DFT results

## gas-phase reaction Mn(tfac)2 → Mn(tfac) + tfac, tfac: trifluoroacetylacetonato
ωB97M-V//PBE0-D3(BJ) results
remark: not checked against measurements
bond dissociation enthalpy (BDE) at 298 K: 460.4 kJ/mol
reaction Gibbs free energy at 298 K and 1 bar: 400 kJ/mol
reaction Gibbs free energy at 500 K and 1 bar: 356 kJ/mol
reaction Gibbs free energy at 700 K and 1 bar: 312 kJ/mol

## the gas-phase reaction GeCl4(OMe2) → GeCl4 + Me2O
r2SCAN-D4//PBE0-D3(BJ) results
remark: not checked against measurements; a ligand is only loosely held
bond dissociation enthalpy (BDE) at 298 K: 12.5 kJ/mol

## the gas-phase reaction Ge(dmamp)2 → Ge(dmamp) + dmamp, dmamp: 1-dimethylamino-2-methyl-2-propoxo
ωB97M(2)//PBE0-D3(BJ) results
remark: not checked against measurements
bond dissociation enthalpy (BDE) at 298 K: 411.4 kJ/mol

## gas-phase reaction GeH3(NiPr2) → GeH3 + NiPr2
r2SCAN-D4//PBE0-D3(BJ) results
remark: not checked against measurements
bond dissociation enthalpy (BDE) at 298 K: 255.7 kJ/mol

## gas-phase reaction AsMe3 → AsMe2 + Me
CCSD(T)//PBE0-D3(BJ) results
bond dissociation enthalpy (BDE) at 298 K: 271.3 kJ/mol

## the gas-phase reaction Si(OMe)3(SH) → Si(OMe)3 + SH
ωB97M-V//PBE0-D3(BJ) results
remark: not checked against measurements
bond dissociation enthalpy (BDE) at 298 K: 415.3 kJ/mol
reaction Gibbs free energy at 298 K and 1 bar: 369 kJ/mol
reaction Gibbs free energy at 500 K and 1 bar: 338 kJ/mol
reaction Gibbs free energy at 700 K and 1 bar: 307 kJ/mol

## gas-phase reaction AlI3 → AlI2 + I
CCSD(T)//PBE0-D3(BJ) results
remark: not checked against measurements
bond dissociation enthalpy (BDE) at 298 K: 323.6 kJ/mol

## gas-phase reaction InCl2(OEt) → InCl(OEt) + Cl
PBE0-D3(BJ) results
remark: not checked against measurements
bond dissociation enthalpy (BDE) at 298 K: 355.2 kJ/mol
reaction entropy at a temperature of 298 K and a pressure of 1 bar: 135 J/(mol K)